Computed values

AlCrLa₂O₆ [P2₁/c]
functional: r2SCAN
ΔHf: -3.40 eV per atom

BiCu₂Tb₅ [I4/mcm]
functional: r2SCAN
ΔHf: -0.43 eV per atom

K2Pb2Te3 [C2/c]
functional: r2SCAN+rVV10
ΔHf: -0.78 eV per atom

CaCs₂F₄ [I4/mmm]
functional: r2SCAN
ΔHf: -3.49 eV per atom